1. ScZrTe (P4/nmm, no. 129), (100) surface, 12.2 Å slab: HSE06 (remark: doubtful: it includes the strain energy of another functional's geometry) surface energy γ 1.09 J/m2
2. Au2Al (Fm-3m, no. 225), (110) surface, 8.5 Å slab: HSE03 (remark: doubtful: it includes the strain energy of another functional's geometry) surface energy γ 0.84 J/m2
3. zircon-type LuCrO4, (110) surface, 9.9 Å slab: r2SCAN surface energy γ 0.88 J/m2
4. CoAlGe (P4/nmm, no. 129), (100) surface, 9.7 Å slab: r2SCAN surface energy γ 1.62 J/m2
5. Sc5GeTe4 (I4/m), (100) surface, 4.6 Å film: PBEsol surface energy γ 0.83 J/m2
6. PdNi2B (Cmcm), (010) surface, 8.3 Å film: optB88-vdW (remark: doubtful: it includes the strain energy of another functional's geometry) surface energy γ 2.02 J/m2
7. Y2GaSi2 (Immm, no. 71), (100) surface, 6.0 Å slab: PET-OMAD-S (machine-learned potential) surface energy γ 1.33 J/m2
8. Ba2PdGa2 (C2/m, no. 12), (010) surface, 8.6 Å slab: LDA (remark: doubtful: it includes the strain energy of another functional's geometry) surface energy γ 0.86 J/m2
9. RaCrS2 (P4/nmm, no. 129), (100) surface, 9.2 Å slab: r2SCAN surface energy γ 0.66 J/m2
10. NiSe (P63/m, no. 176), (0001) surface, 7.5 Å slab: MACE-MPA-0 (machine-learned potential) surface energy γ 0.30 J/m2
11. rutile CrO2 (P42/mnm, no. 136), (100) surface, 11.0 Å slab: rev-vdW-DF2+U (remark: doubtful: it includes the strain energy of another functional's geometry) surface energy γ 1.56 J/m2
12. Rb2NiH4 (I4/mmm), (100) surface, 11.7 Å film: GAM surface energy γ 0.24 J/m2
13. CoPtSi2 (P21, no. 4), (001) surface, 14.1 Å slab: PBEsol surface energy γ 1.27 J/m2
14. RbCdInCl6 (P312, no. 149), (11-20) surface, 13.3 Å slab: r2SCAN+SOC (remark: doubtful: it includes the strain energy of another functional's geometry) surface energy γ 0.19 J/m2
15. Sc2PdCu2 (P4/mbm), (100) surface, 13.7 Å film: PET-OMat-S (machine-learned potential) surface energy γ 1.20 J/m2
16. NbCoCuIn (F-43m, no. 216), (110) surface, 4.3 Å slab: SCAN+rVV10 (remark: doubtful: it includes the strain energy of another functional's geometry) surface energy γ 1.91 J/m2
17. IrCo (P-3m1, no. 164), (10-11) surface, 8.8 Å slab: r2SCAN (remark: doubtful) surface energy γ 2.79 J/m2
18. CaNbRh2 (P4/mmm, no. 123), (110) surface, 4.4 Å slab: PBEsol surface energy γ 1.40 J/m2
19. Mg5TiIr6 (Immm), (001) surface, 6.5 Å film: r2SCAN surface energy γ 1.92 J/m2
20. VMoRu (P4/nmm, no. 129), (101) surface, 11.5 Å slab: MACE-MPA-0 (machine-learned potential) surface energy γ 2.90 J/m2
21. Nb8W2Mo (C2/m), (100) surface, 11.5 Å film: MACE-MPA-0 (machine-learned potential) surface energy γ 2.88 J/m2
22. PtAg (P4/nmm, no. 129), (110) surface, 5.9 Å slab: CHGNet 0.3.0 (machine-learned potential) surface energy γ 0.82 J/m2
23. Mg2HfO4 (C2/m, no. 12), (110) surface, 12.6 Å slab: r2SCAN surface energy γ 1.57 J/m2
24. WN (Pm-3m, no. 221), (110) surface, 3.9 Å slab: HSE06 (remark: doubtful: it includes the strain energy of another functional's geometry) surface energy γ 4.04 J/m2
25. Pt2Pd2Ni5 (C2/m), (100) surface, 15.6 Å film: HSE06 (remark: doubtful: it includes the strain energy of another functional's geometry) surface energy γ 1.76 J/m2
26. CaY5Ru4 (P4/mmm, no. 123), (101) surface, 10.0 Å slab: rMS-RPBEl (remark: doubtful: it includes the strain energy of another functional's geometry) surface energy γ 1.58 J/m2
27. Ta2Co (I4/mcm), (100) surface, 12.1 Å film: SG4 (remark: doubtful: it includes the strain energy of another functional's geometry) surface energy γ 3.31 J/m2
28. Au5Ag4Al (P4/mmm, no. 123), (110) surface, 8.3 Å slab: PBEsol surface energy γ 1.12 J/m2
29. Mg2CdTe3 (Cc, no. 9), (010) surface, 13.7 Å slab: HSE06 surface energy γ 0.29 J/m2
30. BaSr2CaSb2O (I4mm, no. 107), (100) surface, 4.9 Å slab: MACE-MPA-0 (machine-learned potential) surface energy γ 0.46 J/m2
31. HfZrPd4In2 (P-6m2), (11-20) surface, 11.2 Å film: PET-MAD-S 1.6 (machine-learned potential) surface energy γ 1.58 J/m2
32. AgBO2 (C2/c, no. 15), (001) surface, 7.6 Å slab: HSE06 surface energy γ 0.53 J/m2